DFT results

crystal & symmetry & functional & result \\
\hline
triclinic C$_{10}$H$_{15}$NO$_2$ & P$\bar{1}$ & r2SCAN+rVV10 & per-atom electron population of the occupied C(2p) states 2.9; occupied C 2p band centre relative to the VBM -5.13 eV; per-atom electron population of the occupied H(1s) states 0.7; occupied H 1s band centre relative to the VBM -5.27 eV; per-atom electron population of the occupied O(2p) states 4.3; occupied O 2p band centre relative to the VBM -4.19 eV \\
rhombohedral Pb$_4$GdSb$_3$O$_{13}$ & R3m & r²SCAN & per-atom electron population of the occupied O(2p) states 5.0; occupied O 2p band centre relative to the VBM -2.42 eV \\
monoclinic AgAsS$_2$ & Cc & r²SCAN & per-atom electron population of the occupied Ag(4d) states 9.9; occupied Ag 4d band centre relative to the VBM -3.21 eV; per-atom electron population of the occupied As(4s) states 1.8; occupied As 4s band centre relative to the VBM -10.73 eV; per-atom electron population of the occupied As(4p) states 2.7; per-atom electron population of the occupied S(3p) states 4.6 \\
tetragonal BaPdAuAl$_2$ & P4/nmm & r²SCAN & per-atom electron population of the occupied Ba(5p) states 5.9; Ba 5p-band center vs. E$_F$ (occupied states) -13.36 eV; per-atom electron population of the occupied Pd(4d) states 9.4; Pd 4d-band center vs. E$_F$ (occupied states) -3.46 eV; per-atom electron population of the occupied Au(5d) states 9.6; Au 5d-band center vs. E$_F$ (occupied states) -5.13 eV \\
rhombohedral Dy$_2$Zn$_{17}$ & R$\bar{3}$m & r²SCAN & per-atom electron population of the occupied Dy(5d) states 3.2; Dy 5d-band center vs. E$_F$ (occupied states) -2.18 eV; per-atom electron population of the occupied Zn(3d) states 10; Zn 3d-band center vs. E$_F$ (occupied states) -7.80 eV \\
monoclinic C$_6$H$_8$N$_2$OS & P2$_1$/c & r2SCAN+rVV10 & per-atom electron population of the occupied N(2p) states 3.4; occupied N 2p band centre relative to the VBM -5.68 eV; per-atom electron population of the occupied S(3p) states 4.4; occupied S 3p band centre relative to the VBM -1.26 eV \\
monoclinic K$_3$Ba$_2$AmO$_6$ & C2/m & r²SCAN & per-atom electron population of the occupied K(3p) states 5.9; occupied K 3p band centre relative to the VBM -13.40 eV; per-atom electron population of the occupied Ba(5p) states 5.9; occupied Ba 5p band centre relative to the VBM -11.39 eV; per-atom electron population of the occupied Am(6d) states 1.5; occupied Am 6d band centre relative to the VBM -2.69 eV \\
triclinic NaCrGe$_2$Cl$_8$ & P$\bar{1}$ & r2SCAN+U+rVV10 & per-atom electron population of the occupied Cr(3d) states 4.5; occupied Cr 3d band centre relative to the VBM -2.40 eV; per-atom electron population of the occupied Ge(4s) states 1.9; occupied Ge 4s band centre relative to the VBM -5.28 eV; per-atom electron population of the occupied Ge(4p) states 1.6; per-atom electron population of the occupied Cl(3p) states 5.4 \\